crystal & space group & theory & result \\
\hline
Nb$_{8}$RhSi$_{2}$Sb$_{4}$ & I$\bar{4}$2m, #121 & r²SCAN & field gradient Vzz (Nb) 4.32 ×10²¹ V/m²; field gradient's asymmetry (Nb) 0.84; quadrupole coupling size (Nb) 33.5 MHz; highest NQR line (Nb) 5.24 MHz; field gradient Vzz (Rh) -3.28 ×10²¹ V/m²; field gradient's asymmetry (Rh) 0.00 \\
TaMoSe$_{4}$ & P$\bar{6}$m2, #187 & r2SCAN+rVV10 & field gradient Vzz (Ta) -17.2 ×10²¹ V/m²; field gradient's asymmetry (Ta) 0.00; quadrupole coupling size (Ta) 1321 MHz; highest NQR line (Ta) 283 MHz; field gradient Vzz (Mo) -8.08 ×10²¹ V/m²; field gradient's asymmetry (Mo) 0.00 \\
NbVZn$_{4}$ & F$\bar{4}$3m, #216 & r²SCAN & field gradient Vzz (Nb) 0.00 ×10²¹ V/m²; field gradient Vzz (V) 0.00 ×10²¹ V/m²; field gradient Vzz (Zn) 3.54 ×10²¹ V/m²; field gradient's asymmetry (Zn) 0.00; quadrupole coupling size (Zn) 10.4 MHz; highest NQR line (Zn) 3.13 MHz \\
Ca2FeRuB2 & P-4m2 & r2SCAN+rVV10 & field gradient Vzz (Ru) 11.4 ×10²¹ V/m²; field gradient's asymmetry (Ru) 0.00; quadrupole coupling size (Ru) 127 MHz; highest NQR line (Ru) 38.1 MHz; field gradient Vzz (B) 1.18 ×10²¹ V/m²; field gradient's asymmetry (B) 0.24 \\
PdSiF$_{6}$ & R$\bar{3}$, #148 & r²SCAN & field gradient Vzz (Si) -0.092 ×10²¹ V/m²; field gradient's asymmetry (Si) 0.00; field gradient Vzz (F) 14.4 ×10²¹ V/m²; field gradient's asymmetry (F) 0.32 \\
Mg$_{2}$Ag$_{2}$Al & Immm, #71 & r²SCAN & field gradient Vzz (Mg) -0.59 ×10²¹ V/m²; field gradient's asymmetry (Mg) 0.36; quadrupole coupling size (Mg) 2.85 MHz; highest NQR line (Mg) 0.833 MHz; field gradient Vzz (Ag) 9.25 ×10²¹ V/m²; field gradient's asymmetry (Ag) 0.65 \\
Sc3RhZn2 & Cmmm & r²SCAN & field gradient Vzz (Rh) -2.24 ×10²¹ V/m²; field gradient's asymmetry (Rh) 0.01; field gradient Vzz (Zn) -0.51 ×10²¹ V/m²; field gradient's asymmetry (Zn) 0.28; quadrupole coupling size (Zn) 1.51 MHz; highest NQR line (Zn) 0.446 MHz \\
Ti$_{3}$VS$_{4}$ & P2/m, #10 & r²SCAN & field gradient Vzz (V) 1.24 ×10²¹ V/m²; field gradient's asymmetry (V) 0.53; quadrupole coupling size (V) 1.55 MHz; highest NQR line (V) 0.323 MHz \\
LaIr$_{2}$In$_{5}$ & Immm, #71 & r²SCAN & field gradient Vzz (La) 19.0 ×10²¹ V/m²; field gradient's asymmetry (La) 0.37; quadrupole coupling size (La) 94.8 MHz; highest NQR line (La) 20.0 MHz \\
LaRu$_{2}$Si$_{2}$N & I4/mmm, #139 & r²SCAN & field gradient Vzz (La) -11.9 ×10²¹ V/m²; field gradient's asymmetry (La) 0.00; quadrupole coupling size (La) 59.4 MHz; highest NQR line (La) 12.7 MHz; field gradient Vzz (Ru) 12.6 ×10²¹ V/m²; field gradient's asymmetry (Ru) 0.00 \\
La4Cu3Ag & Pmm2 & r²SCAN & field gradient Vzz (Ag) -8.88 ×10²¹ V/m²; field gradient's asymmetry (Ag) 0.61 \\
Ti3VIr2 & Pmmm & r²SCAN & field gradient Vzz (V) 4.45 ×10²¹ V/m²; field gradient's asymmetry (V) 0.55; quadrupole coupling size (V) 5.59 MHz; highest NQR line (V) 1.16 MHz \\
KNa$_{3}$MoO$_{5}$ & C2/m, #12 & r²SCAN & field gradient Vzz (K) 1.17 ×10²¹ V/m²; field gradient's asymmetry (K) 1; quadrupole coupling size (K) 1.71 MHz; highest NQR line (K) 0.985 MHz; field gradient Vzz (Mo) -14.8 ×10²¹ V/m²; field gradient's asymmetry (Mo) 0.08 \\
RbTlSiTe$_{2}$S & C2/m, #12 & r2SCAN+rVV10 & field gradient Vzz (Si) 1.94 ×10²¹ V/m²; field gradient's asymmetry (Si) 0.80; field gradient Vzz (S) -12.3 ×10²¹ V/m²; field gradient's asymmetry (S) 0.59; quadrupole coupling size (S) 20.6 MHz; highest NQR line (S) 10.9 MHz \\
Gd3Pt2In3 & P-62m & r²SCAN & field gradient Vzz (Gd) 11.7 ×10²¹ V/m²; field gradient's asymmetry (Gd) 0.13; quadrupole coupling size (Gd) 359 MHz; highest NQR line (Gd) 180 MHz; field gradient Vzz (In) -10.2 ×10²¹ V/m²; field gradient's asymmetry (In) 0.48 \\
Ba$_{6}$RhAgAu & P$\bar{3}$1c, #163 & r²SCAN & field gradient Vzz (Ba) -5.80 ×10²¹ V/m²; field gradient's asymmetry (Ba) 0.87; quadrupole coupling size (Ba) 33.1 MHz; highest NQR line (Ba) 18.5 MHz; field gradient Vzz (Rh) 0.38 ×10²¹ V/m²; field gradient's asymmetry (Rh) 0.00 \\
ScNiBN & P4/nmm & r²SCAN & field gradient Vzz (Sc) -3.28 ×10²¹ V/m²; field gradient's asymmetry (Sc) 0.00; quadrupole coupling size (Sc) 17.4 MHz; highest NQR line (Sc) 3.74 MHz; field gradient Vzz (Ni) 2.03 ×10²¹ V/m²; field gradient's asymmetry (Ni) 0.00 \\
Sc$_{3}$Ag$_{2}$Zn$_{3}$ & P$\bar{6}$2m, #189 & r²SCAN & field gradient Vzz (Sc) 2.43 ×10²¹ V/m²; field gradient's asymmetry (Sc) 0.39; quadrupole coupling size (Sc) 12.9 MHz; highest NQR line (Sc) 2.73 MHz; field gradient Vzz (Ag) 4.69 ×10²¹ V/m²; field gradient's asymmetry (Ag) 0.00 \\
AgAsF$_{6}$ & P$\bar{3}$1c, #163 & r²SCAN & field gradient Vzz (Ag) -0.59 ×10²¹ V/m²; field gradient's asymmetry (Ag) 0.00; field gradient Vzz (As) -0.184 ×10²¹ V/m²; field gradient's asymmetry (As) 0.00; quadrupole coupling size (As) 1.39 MHz; highest NQR line (As) 0.693 MHz \\
Sr$_{2}$Mg$_{4}$Zn$_{3}$Ga & P$\bar{4}$m2, #115 & r²SCAN & field gradient Vzz (Sr) 0.96 ×10²¹ V/m²; field gradient's asymmetry (Sr) 0.65; quadrupole coupling size (Sr) 7.12 MHz; highest NQR line (Sr) 1.14 MHz; field gradient Vzz (Ga) -5.07 ×10²¹ V/m²; field gradient's asymmetry (Ga) 0.00 \\
Y5Co2Sb & Fmmm & r²SCAN & field gradient Vzz (Sb) -3.67 ×10²¹ V/m²; field gradient's asymmetry (Sb) 0.27; quadrupole coupling size (Sb) 48.2 MHz; highest NQR line (Sb) 14.3 MHz \\
SrIrTeO$_{6}$ & P312, #149 & r²SCAN & field gradient Vzz (Sr) -5.25 ×10²¹ V/m²; field gradient's asymmetry (Sr) 0.20; quadrupole coupling size (Sr) 38.7 MHz; highest NQR line (Sr) 6.43 MHz; field gradient Vzz (Te) 9.82 ×10²¹ V/m²; field gradient's asymmetry (Te) 0.08 \\
Hf4C2AsP & P-6m2 & r²SCAN & field gradient Vzz (C) 0.18 ×10²¹ V/m²; field gradient's asymmetry (C) 0.00; field gradient Vzz (As) -1.41 ×10²¹ V/m²; field gradient's asymmetry (As) 0.00; quadrupole coupling size (As) 10.6 MHz; highest NQR line (As) 5.32 MHz \\
SrCa$_{2}$HgF$_{8}$ & Pmmm, #47 & r²SCAN & field gradient Vzz (Sr) -1.75 ×10²¹ V/m²; field gradient's asymmetry (Sr) 0.26; quadrupole coupling size (Sr) 12.9 MHz; highest NQR line (Sr) 2.13 MHz; field gradient Vzz (Ca) 0.46 ×10²¹ V/m²; field gradient's asymmetry (Ca) 0.27 \\